First-principles data

compound & space group & theory & result & experimental value \\
\hline
Sm2Ni2Zn & Immm & GGA-PBE & mass per unit volume 8.27 g/cm^3; ΔE vs. competing phases -5 meV/atom; total density of states (TDOS) at EF 0.72 per eV per atom & - \\
Ac7CoN2 & P-3m1, trigonal & r²SCAN & mass per unit volume 8.49 g/cm^3; ΔE vs. competing phases 20 meV/atom; cohesive energy per atom 4.40 eV atom⁻¹; total density of states (TDOS) at EF 0.52 per eV per atom & - \\
Fe3Ir & P63/mmc, hexagonal & GGA-PBE & mass per unit volume 12.38 g/cm^3; ΔE vs. competing phases 8 meV/atom; cohesive energy per atom 5.56 eV atom⁻¹; total density of states (TDOS) at EF 0.98 per eV per atom & - \\
AgAuF4 (silver tetrafluoroaurate) & P4/mbm, tetragonal & r²SCAN & mass per unit volume 7.14 g/cm^3; ΔE vs. competing phases 12 meV/atom; cohesive energy per atom 2.91 eV atom⁻¹ & - \\
Co2IrGa2 & P2/m, monoclinic & LDA & mass per unit volume 12.51 g/cm^3; total density of states (TDOS) at EF 0.64 per eV per atom & - \\
Rb2MoO4 (rubidium molybdate) & Fd-3m, cubic & r²SCAN & mass per unit volume 4.01 g/cm^3; ΔE vs. competing phases 64 meV/atom; cohesive energy per atom 4.85 eV atom⁻¹ & Rb2MoO4 (I, monoclinic, C2/m): density = 3.877 g/cm³ (X-ray powder diffraction) \\
SrZnSb2 & Pnma, orthorhombic & GGA-PBE & mass per unit volume 5.78 g/cm^3; ΔE vs. competing phases -9 meV/atom; cohesive energy per atom 2.59 eV atom⁻¹; total density of states (TDOS) at EF 0.08 per eV per atom & - \\
BiCdS2Cl & Pnma, orthorhombic & r2SCAN+rVV10 & mass per unit volume 5.92 g/cm^3; ΔE vs. competing phases -31 meV/atom; cohesive energy per atom 3.11 eV atom⁻¹ & - \\
CuNi2(PO4)2 & P-1, triclinic & r2SCAN+U & mass per unit volume 4.33 g/cm^3 & - \\
NaCu2VSe4 & P1, triclinic & r2SCAN+rVV10 & mass per unit volume 4.57 g/cm^3; ΔE vs. competing phases 21 meV/atom; cohesive energy per atom 3.84 eV atom⁻¹ & - \\
Tl2HgF6 & P4/nmm, tetragonal & r²SCAN & mass per unit volume 6.82 g/cm^3; cohesive energy per atom 2.92 eV atom⁻¹ & - \\
Y2FeC4 & Ibam, orthorhombic & GGA-PBE & mass per unit volume 5.16 g/cm^3; ΔE vs. competing phases -34 meV/atom; cohesive energy per atom 6.70 eV atom⁻¹; total density of states (TDOS) at EF 0.11 per eV per atom & - \\
Sc2MgZnSi2 & Immm, orthorhombic & r²SCAN & mass per unit volume 3.64 g/cm^3; ΔE vs. competing phases 66 meV/atom; cohesive energy per atom 3.99 eV atom⁻¹; total density of states (TDOS) at EF 0.30 per eV per atom & - \\
Li2IrSi3 & P63/mmc, hexagonal & r²SCAN & mass per unit volume 5.70 g/cm^3; ΔE vs. competing phases -27 meV/atom; cohesive energy per atom 4.56 eV atom⁻¹; total density of states (TDOS) at EF 0.24 per eV per atom & - \\
CoGeO3 (cobalt metagermanate) & Fdd2, orthorhombic & r2SCAN+U & mass per unit volume 5.66 g/cm^3 & - \\
Ti4Ni3Al5 & Amm2, orthorhombic & GGA-PBE & mass per unit volume 4.80 g/cm^3; ΔE vs. competing phases 19 meV/atom; cohesive energy per atom 4.89 eV atom⁻¹; total density of states (TDOS) at EF 0.92 per eV per atom & - \\